First-principles data

| compound | space group | case | functional | remark | result |
|---|---|---|---|---|---|
| ZnInGaO4 | R3m, No. 160 | Er-on-In substitution, ordered structure, neutral defects, concentration 1 × 10²⁰ cm⁻³, directionally averaged | HSE06 (partly with r2SCAN force constants) + T-matrix and Boltzmann transport | the same calculation in r2SCAN missed its lab check; the real, disordered material conducts heat much less well | lattice thermal conductivity at 300 K (with only the defect's mass change) 24.1 W/(m K); lattice thermal conductivity at 300 K (with only the defect's force-constant change) 24.6 W/(m K) |
| OH-terminated amorphous SiO2 (4.1 OH nm⁻²) | - | etch step (*O)Si(OH)3 + HCOOH(g) → *OH + Si(OCHO)(OH)3(g) (HCOOH breaking the last Si-O back bond; once the site has reacted with 2 H2O), at the silicon atom originally bound to oxygen at 1.61, 1.61, 1.63 and 1.65 Å, with the 1.63 Å bond being cleaved, 1.45 nm² slab model | rev-vdW-DF2//r2SCAN+rVV10 | not checked against measurements; one patch of a glass that a learned potential made; one site of one small amorphous model; the surface is metastable, as it has a lower form | adsorption energy before reaction (negative if bound) -0.89 eV; reaction energy (from the separated reactants to the separated products) 0.74 eV; reaction energy (from the separated reactants to the adsorbed products, before desorption) -0.40 eV; desorption energy of the gaseous product 1.14 eV |